Crystal, Space group, System, Functional, Result
SrAu5Cd, I-4m2, NSP calculation, r2SCAN, D_calc 13.63 g/cm3; E_coh 3.32 eV per atom; Fermi-level density of states 0.326 per eV per atom
ZnAlON, Pmn2_1, -, r2SCAN, D_calc 4.62 g/cm3; decomposition energy (negative if stable) -6 meV atom⁻¹; E_coh 4.86 eV per atom
ZrFeAl, Amm2, -, r2SCAN, D_calc 5.96 g/cm3; decomposition energy (negative if stable) 9 meV atom⁻¹; E_coh 5.05 eV per atom; Fermi-level density of states 0.64 per eV per atom
scheelite-type NaSmMo2O8, I-4, -, HSE06, D_calc 5.18 g/cm3; decomposition energy (negative if stable) -32 meV atom⁻¹